{"compound": "HfRuGe", "space_group": "P-62m", "method": "r2SCAN+SOC", "computed band gap [eV]": 0.00}
{"compound": "Pt3Pb3Se5Te", "space_group": "P3m1", "method": "MS0", "computed band gap [eV]": 0.00}
{"compound": "Ti3NbC2N2", "space_group": "R3m", "system": "uniaxial ε_[11-20] = -4.5%, ε_⊥ = 0", "method": "HSE06", "computed band gap [eV]": 0.00}
{"compound": "Cd3CaO4", "space_group": "Cmmm", "system": "same cell size and shape as Sr3CaO4", "method": "PBE0", "computed band gap [eV]": 1.53}